Q: What does HSE06 give for the Lu_Nb defect in beta-Nb2C in P-31m (substitution level 1/18)?
A: The density of electronic states g(E) within roughly 0.4 eV on either side of the Fermi level is 0.400 states/eV per atom.